Calculated properties

Within r2SCAN, Co$_2$Y$_6$Sb (No. 71) is found to have a n(Y 4d) per atom summed over filled states of 2.1, an occupied Y 4d band centre relative to E$_F$ of -1.56 eV, a n(Co 3d) per atom summed over filled states of 7.9, an occupied Co 3d band centre relative to E$_F$ of -1.82 eV, a n(Sb 5s) per atom summed over filled states of 1.5 and an occupied Sb 5s band centre relative to E$_F$ of -10.04 eV.
GaIr$_2$LaSi (No. 129) was studied in r2SCAN, where its n(Ga 4s) per atom summed over filled states equals 1.1, its occupied Ga 4s band centre relative to E$_F$ equals -6.95 eV, its n(Ga 4p) per atom summed over filled states equals 2.0, its occupied Ga 4p band centre relative to E$_F$ equals -3.80 eV, its n(Si 3p) per atom summed over filled states equals 2.8 and its occupied Si 3p band centre relative to E$_F$ equals -4.33 eV.
Rb2LaNpO6 (Fm-3m) was studied in r2SCAN, where its n(Np 6d) per atom summed over filled states equals 1.8, its mean energy of the filled neptunium 6d states measured from the valence band edge equals -2.87 eV, its n(Np 5f) per atom summed over filled states equals 3.5, its mean energy of the filled neptunium 5f states measured from the valence band edge equals -1.90 eV, its n(O 2p) per atom summed over filled states equals 4.6 and its mean energy of the filled oxygen 2p states measured from the valence band edge equals -1.69 eV.
LaYInGa (P4mm) was studied in r2SCAN, where its n(In 5s) per atom summed over filled states equals 1.2, its occupied In 5s band centre relative to E$_F$ equals -5.59 eV, its n(In 5p) per atom summed over filled states equals 2.1, its occupied In 5p band centre relative to E$_F$ equals -1.85 eV, its n(Ga 4s) per atom summed over filled states equals 1.2 and its occupied Ga 4s band centre relative to E$_F$ equals -6.18 eV.
Ni$_6$Ti$_5$Zr (No. 65) was studied in r2SCAN, where its n(Zr 4d) per atom summed over filled states equals 3.2, its occupied Zr 4d band centre relative to E$_F$ equals -2.32 eV, its n(Ti 3d) per atom summed over filled states equals 2.9, its occupied Ti 3d band centre relative to E$_F$ equals -2.23 eV, its n(Ni 3d) per atom summed over filled states equals 8.8 and its occupied Ni 3d band centre relative to E$_F$ equals -2.46 eV.
Within r2SCAN+rVV10, Ho$_2$CeK$_2$S$_6$ (No. 12) is found to have a n(K 3p) per atom summed over filled states of 6.0, a mean energy of the filled potassium 3p states measured from the valence band edge of -12.50 eV, a n(Ce 5d) per atom summed over filled states of 2.1, a n(Ce 4f) per atom summed over filled states of 1.0, a mean energy of the filled cerium 4f states measured from the valence band edge of -0.50 eV and a n(Ho 5d) per atom summed over filled states of 1.8.
Within r2SCAN, Heusler Ir2MnAl (Fm-3m) is found to have a n(Ir 5d) per atom summed over filled states of 8.2, an occupied Ir 5d band centre relative to E$_F$ of -3.40 eV, a n(Mn 3d) per atom summed over filled states of 5.5, an occupied Mn 3d band centre relative to E$_F$ of -3.07 eV, a n(Al 3p) per atom summed over filled states of 2.4 and an occupied Al 3p band centre relative to E$_F$ of -4.61 eV.
Within r2SCAN+rVV10, C18H12O4S4 (P-1) is found to have a n(C 2p) per atom summed over filled states of 2.7, a mean energy of the filled carbon 2p states measured from the valence band edge of -5.34 eV, a n(H 1s) per atom summed over filled states of 0.7, a mean energy of the filled hydrogen 1s states measured from the valence band edge of -6.22 eV, a n(O 2p) per atom summed over filled states of 4.4 and a mean energy of the filled oxygen 2p states measured from the valence band edge of -4.38 eV.
Within r2SCAN+rVV10, K2ZnGeBr6 (R3) is found to have a n(Ge 4p) per atom summed over filled states of 1.7, a n(Br 4p) per atom summed over filled states of 5.5 and a mean energy of the filled bromine 4p states measured from the valence band edge of -2.03 eV.
Within r2SCAN, Ni9Ga2As (P4/mmm) is found to have a n(As 4s) per atom summed over filled states of 1.7, an occupied As 4s band centre relative to E$_F$ of -12.59 eV, a n(As 4p) per atom summed over filled states of 3.7 and an occupied As 4p band centre relative to E$_F$ of -5.80 eV.
Within r2SCAN, MgEr (No. 221) is found to have a n(Er 5d) per atom summed over filled states of 2.5 and an occupied Er 5d band centre relative to E$_F$ of -1.16 eV.
Nb13Au3 (Pmmm) was studied in r2SCAN, where its n(Nb 4d) per atom summed over filled states equals 4.3, its occupied Nb 4d band centre relative to E$_F$ equals -1.91 eV, its n(Au 5d) per atom summed over filled states equals 9.4 and its occupied Au 5d band centre relative to E$_F$ equals -5.65 eV.